{"compound": "LaPtGe2Al", "space_group": "I4mm", "method": "r2SCAN+SOC", "electronic DOS in a window of about ±0.2 eV centered on the Fermi energy [states/eV per atom]": 0.351}
{"compound": "TaTi2Mo3Al2", "space_group": "C2", "method": "HSE", "electronic DOS in a window of about ±0.2 eV centered on the Fermi energy [states/eV per atom]": 0.655}
{"compound": "ScZrW4", "space_group": "F-43m", "system": "-2.25% (111) biaxial strain", "method": "r2SCAN+SOC", "electronic DOS in a window of about ±0.2 eV centered on the Fermi energy [states/eV per atom]": 0.603, "elastic strain energy [meV atom⁻¹]": 22.17, "mean biaxial stress (tension positive) [GPa]": -8.796}
{"compound": "HfNiP", "space_group": "P-6m2", "system": "+1.2% (0001) biaxial strain", "method": "GGA-PBEsol", "electronic DOS in a window of about ±0.2 eV centered on the Fermi energy [states/eV per atom]": 0.553, "Fermi velocity averaged over the Fermi surface [10⁵ m/s]": 4.239, "elastic strain energy [meV atom⁻¹]": 4.719, "mean biaxial stress (tension positive) [GPa]": 4.567}
{"compound": "Cu3AsS4", "space_group": "P-43m", "method": "r2SCAN+SOC", "electronic DOS in a window of about ±0.2 eV centered on the Fermi energy [states/eV per atom]": 0.279}
{"compound": "GaAlNAs", "space_group": "P3m1", "method": "r2SCAN+D3(BJ)-ATM", "electronic DOS in a window of about ±0.2 eV centered on the Fermi energy [states/eV per atom]": 0.113, "free-carrier plasma energy averaged over all directions [eV]": 2.265, "bare in-plane plasma frequency ωp,ab [eV]": 2.453, "c-axis Drude plasma frequency [eV]": 1.833, "direction-averaged ρλ [10⁻¹⁶ Ω m²]": 51.71, "bulk resistivity × MFP, basal plane [10⁻¹⁶ Ω m²]": 41.41}
{"compound": "IrIn2", "space_group": "P4/mmm", "method": "r2SCAN-L", "electronic DOS in a window of about ±0.2 eV centered on the Fermi energy [states/eV per atom]": 0.289, "Fermi velocity averaged over the Fermi surface [10⁵ m/s]": 7.988}
{"compound": "Ti2C", "space_group": "P4_2/mnm", "method": "LDA", "electronic DOS in a window of about ±0.2 eV centered on the Fermi energy [states/eV per atom]": 0.690}